Simulation summary

Task: estimate the rev-vdW-DF2//r²SCAN+rVV10 result for the clean p(2×2)-reconstructed Si(100) surface with asymmetric (buckled) dimers after uptake of 3.4 H atoms/nm² (1.18 nm² slab cell) (remark: r2SCAN+rVV10 missed its lab check on level shifts).
Answer: shift of the vacuum level from the unmodified surface (against the potential deep in the slab) -0.16 eV

Q: What does RPBE//r²SCAN+rVV10 give for (0001) surface of fluorinated α-Al2O3, 15.3 bridging fluorine atoms per nm², with a further 5.8 HF per nm² adsorbed (1.37 nm² slab cell) (remark: a rebuilt layer, which a real surface needn't reach)?
A: The shift of the vacuum level from the unmodified surface (against the potential deep in the slab) is 0.20 eV.

Task: estimate the rev-vdW-DF2//r²SCAN+rVV10 result for S-substituted amorphous HfO2 (7.5 O/nm² replaced, initially bare surface) (1.20 nm² slab cell) (remark: a rebuilt layer, which a real surface needn't reach; one patch of a glass that a learned potential made; the slab may be too thin).
Answer: shift of the vacuum level from the unmodified surface (against the potential deep in the slab) 0.97 eV

Task: estimate the r²SCAN+rVV10 result for the hydroxylated (0001) surface of wurtzite ZnO with 5.6 nm⁻² bridging OH, after Br-for-OH exchange of 0.9 nm⁻² (1.08 nm² slab cell) (remark: a rebuilt layer, which a real surface needn't reach; the polar slab has an unscreened field).
Answer: shift of the vacuum level from the unmodified surface (against the potential deep in the slab) 0.81 eV

Task: estimate the HSE06//r²SCAN+rVV10 result for hydroxylated α-quartz SiO2(0001) with 9.7 geminal silanols per nm², after adsorption of 0.7 HF per nm² (1.44 nm² slab cell).
Answer: shift of the vacuum level from the unmodified surface (against the potential deep in the slab) -0.26 eV